Calculated properties

crystal	theory	remark	result
Pm-3m Ti3AlN(110) on R-3c GaF3(10-14)	r²SCAN+rVV10	this method failed a lab check: work of separation	work of separation 3.35 J/m²
CaHBr(001) (P4/nmm) grown on CaMg₂Sb₂(0001) (P3̄m1)	r²SCAN+rVV10	-	work of separation 0.294 J/m²; shortest distance across 2.85 Å; interface dipole -0.500 eV